First-principles data

optPBE-vdW predicts that the (3 1 1) Po surface in Pm$\bar{3}$m (7.0 Å thick film) has a DOS near E$_{F}$ (about ±0.2 eV) of 0.702 states/eV per atom. PET-MAD-S 1.6 (machine-learned potential) predicts that Al$_{2}$Se$_{2}$S in P1 has an average volume per atom of 24.2 A^3/atom. PET-OMat-S (machine-learned potential) predicts that the Ag$_{\mathrm{Cd}}$ defect (next to 1 Se and 3 Te) in Cd$_{2}$Hg$_{2}$SeTe$_{3}$ in Pm (1/8 substitution) has a substitution energy E$_{sub}$ of 1.03 eV. PET-MAD-S 1.6 (machine-learned potential) predicts that the N$_{\mathrm{C}}$ defect (site 4 of 4) in Ta$_{7}$VC$_{8}$ in P$\bar{1}$ (1/16 substitution) has a substitution energy E$_{sub}$ of -1.06 eV. DFT (PBEsol) gives Hf substituting for Sn in rock-salt SnTe in Fm-3m (1 in 16) a substitution energy E$_{sub}$ of 0.40 eV. r²SCAN+D4 gives the (0 1 0) SrBiO$_{2}$Cl surface in P2$_{1}$/m (6.3 Å thick film) a valence band maximum below the vacuum level of 5.35 eV. MS-B86bl gives the Rh$_{\mathrm{Pt}}^{0}$ defect in RhPt$_{3}$Al$_{4}$ in R3 (vs. pure elements, 32 atoms/cell) (remark: doubtful: it includes the strain energy of another functional's geometry) an E$_{f}$ of 0.26 eV. HSE06 hybrid DFT predicts that the (0 1 0) Sc$_{5}$BiTe$_{4}$ surface in Immm (11.7 Å thick film) has a theoretical electronic band gap of 0.00 eV. vdW-DF2 predicts that the (1 1 0) MgAg$_{8}$Sn$_{2}$ surface in C2/m (3.9 Å thick film) has a DOS near E$_{F}$ (about ±0.2 eV) of 0.434 states/eV per atom. DFT-LDA gives the P$_{\mathrm{O}}$ defect (4-fold site) in LaSbO$_{4}$ in C2/c (1/16 substitution) a total spin magnetic moment of the cell of 0.956 μB and a largest local spin magnetic moment μ$_{spin}$ of 0.275 μB. DFT (PBEsol) predicts that the v$_{\mathrm{O}}^{0}$ defect (next to 1 Fe and 1 Mn) in Sr$_{2}$MnFeO$_{6}$ in P4/mmm (vs. pure elements, 40 atoms/cell) has an E$_{f}$ of 1.85 eV. r²SCAN+D3(BJ)-ATM predicts that the Lu$_{\mathrm{Sr}}$ defect (10-fold site) in palmierite-type Sr$_{3}$V$_{2}$O$_{8}$ (1/6 substitution) has a substitution energy E$_{sub}$ of 1.04 eV. DFT (PBEsol) predicts that Cr$_{4}$Fe in C2/m has a DOS near E$_{F}$ (about ±0.2 eV) of 0.939 states/eV per atom, a spin polarisation near the Fermi level of 15.32 %, a G$_{H}$ of 126.0 GPa, a VRH Young's modulus of 326.4 GPa, a largest local spin magnetic moment μ$_{spin}$ of 1.605 μB and a Poisson's ratio ν$_{H}$ in the Hill approximation of 0.295. DFT (PBEsol) predicts that Fr2WBr6 in Fm-3m (remark: without LO-TO splitting) has an ω$_{max}$(Γ) of 208 cm^-1. DFT (PBEsol) predicts that the Au$_{\mathrm{Nb}}$ defect in m-LaNbO$_{4}$ (1/4 substitution) (remark: doubtful: the cells may differ in a second way, such as a distortion that only some of them made, so their differences needn't come from the stated change) has a substitution energy E$_{sub}$ of 11.36 eV. HSE06 hybrid DFT gives the Al$_{\mathrm{Ge}}$ defect (site 5 of 5) in Ge$_{5}$Si$_{3}$C$_{6}$ in Cm (1/20 substitution) a DOS near E$_{F}$ (about ±0.4 eV) of 0.024 states/eV per atom. r²SCAN+SOC predicts that the Hf$_{\mathrm{Ca}}$ defect in CaRuPd$_{2}$Ga$_{4}$ in R$\bar{3}$m (1/4 substitution) has a DOS near E$_{F}$ (about ±0.4 eV) of 0.372 states/eV per atom. DFT (PBEsol) gives the v$_{\mathrm{Zn}}^{0}$ defect (site 2 of 3) in SrMg$_{2}$Zn$_{9}$ in C2/m (vs. pure elements, 36 atoms/cell) an E$_{f}$ of 0.44 eV. DFT-LDA gives AgHg$_{2}$GaS$_{4}$ in I$\bar{4}$2m (remark: doubtful: the gap is so narrow that the bands may be crossed or inverted) a theoretical electronic band gap of 0.04 eV. HSE12s predicts that the (0 1 0) In$_{4}$GaTe$_{5}$ surface in Immm (9.2 Å thick film) (remark: doubtful) has a DOS near E$_{F}$ (about ±0.2 eV) of 0.277 states/eV per atom. r²SCAN+D4 predicts that a neutral Se vacancy (next to 2 Cd, 1 Mg and 1 Zn) in Mg3Cd3Zn2Se8 in P-4 (32-atom cell, from the pure elements) (remark: doubtful: it includes the strain energy of another functional's geometry) has an E$_{f}$ of 3.22 eV. r2SCAN meta-GGA gives C substituting for N (next to 1 Mo and 5 Nb) in Nb3MoN4 in Amm2 (25% C) a DOS near E$_{F}$ (about ±0.4 eV) of 0.145 states/eV per atom. PET-OMat-S (machine-learned potential) gives BaGe$_{3}$TeSe$_{3}$ in Cm a ΔE$_{f}$ of -0.56 eV atom⁻¹. DFT (PBEsol) predicts that a neutral Ge vacancy (next to 3 Ge, 3 Mo, 2 Si and 2 W) in WMoSiGe3 in Cm (36-atom cell, from the pure elements) has an E$_{f}$ of 1.84 eV. DFT (PBEsol) gives a (010) film of MnPdTe4 (about 8 Å thick ({11-20} on the underlying hexagonal axes), with Fe for the outermost Mn) a work function Φ of 4.75 eV. DFT (PBEsol) predicts that HfCrAl6 in P4/mmm has a DOS near E$_{F}$ (about ±0.4 eV) of 0.423 states/eV per atom, a spin polarisation near the Fermi level of 4.66 % and a largest local spin magnetic moment μ$_{spin}$ of 1.921 μB. r²SCAN+D4+SOC predicts that the (1 0 0) BaCuSF surface in P4/nmm (4.0 Å thick film) has a valence band maximum below the vacuum level of 3.79 eV. r2SCAN meta-GGA predicts that the (1 0 0) Ti$_{2}$CuH$_{2}$ surface in I4/mmm (9.3 Å thick film) has a DOS near E$_{F}$ (about ±0.2 eV) of 0.603 states/eV per atom. rVV10 predicts that a neutral Ti-on-Mn antisite in Ti2MnTe6 in P-3m1 (36-atom cell) has an average nearest-neighbor outward relaxation at the defect site of 0.083 Å and a maximum host-atom displacement Δr$_{max}$ of 0.088 Å. r²SCAN+D3(BJ)-ATM gives SrBa$_{2}$NSb in P4/mmm a theoretical electronic band gap of 0.00 eV. PBE0 gives the Au$_{\mathrm{Ca}}$ defect in CaGe$_{2}$O$_{5}$ in Pbam (1/4 substitution) a theoretical widest DOS gap near the Fermi level E$_{F}$ of 3.073 eV, a theoretical energy gap between occupied and unoccupied states of 3.073 eV, a total spin magnetic moment of the cell of 1 μB and a largest local spin magnetic moment μ$_{spin}$ of 0.585 μB. r2SCAN meta-GGA predicts that wurtsalt ZnZrN2 in P3m1 has a theoretical widest DOS gap near the Fermi level E$_{F}$ of 2.484 eV and a theoretical energy gap between occupied and unoccupied states of 2.484 eV.